First-principles data

Q: What does SOGGA give for orthorhombic TaMoNb<sub>4</sub>W<sub>10</sub> (Amm2) (remark: doubtful: it includes the strain energy of another functional's geometry)?
A: The mixing enthalpy with respect to Cmcm TaNb<sub>2</sub>W<sub>5</sub> and Cmcm MoNb<sub>2</sub>W<sub>5</sub> is -0.474 meV atom⁻¹.